Calculations on the tetragonal Ti₅Rh₄Pt(110) surface (P4/mmm, No. 123) (thickness t = 6.1 Å) with HSEsol yield a DOS near E_F (about ±0.2 eV) of 0.471 states/eV per atom.